Calculated properties

monoclinic ZrSnS₂Se₂ (Cm)
functional: r2SCAN+D3(BJ)
mean bond length between the Zr site and its 6 nearest neighbours: 2.645 Å